Computed values

Task: estimate the HSE06@PBE result for a (001) slab of MgO (thickness ≈ 8 Å, Zn substituted for the outermost Mg).
Answer: electron affinity 3.15 eV

Q: What does PBE give for an ultrathin sheet of Hf3SSe5 [No. 8] (thickness of 2 layers)?
A: The electron affinity is 5.07 eV.

Q: What does PBEsol give for ordered In0.5Al0.5P0.5As0.5 (010) [No. 9] (thickness t = 12.2 Å)?
A: The electron affinity is 4.16 eV.

Task: estimate the PBEsol result for ordered Sn0.5Ge0.5O2 (001) [No. 14] (thickness t = 9.8 Å).
Answer: electron affinity 6.69 eV